First-principles data

| Compound | Space group | Method | Formation energy from the elements [eV per atom] |
|---|---|---|---|
| PrSiP3 | Pna21 | DFT-r2SCAN | -0.82 |
| ScSrZn2 | P4/mmm | DFT-r2SCAN | -0.25 |
| F5HgRb | C2/m | DFT-r2SCAN | -1.67 |
| LaZnSn | P63/mmc | DFT-r2SCAN | -0.72 |
| Ag2La5Rh2 | Cmce | DFT-r2SCAN | -0.47 |
| Ge3SnV12 | Pmmm | DFT-r2SCAN | -0.30 |
| Al3Ga7 | C2/m | DFT-r2SCAN | 0.12 |
| Ruddlesden–Popper Ir2O7Sr3 | I4/mmm | DFT-r2SCAN | -1.99 |
| Zr4AuAlN2 | P-6m2 | DFT-r2SCAN | -1.20 |
| FeRu6Ta5 | Immm | DFT-r2SCAN | -0.35 |
| InNa2SbSe4 | P2/m | r²SCAN+rVV10 | -0.86 |
| Al7Y3Zn2 | R-3m | DFT-r2SCAN | -0.47 |
| CaRhPtGa2 | I-4m2 | DFT-r2SCAN | -0.85 |
| Al12Au7Y2 | P-3 | DFT-r2SCAN | -0.55 |
| Sr2Ga3Ge4 | Cmce | DFT-r2SCAN | -0.32 |
| Al3Au2La | P6/mmm | DFT-r2SCAN | -0.71 |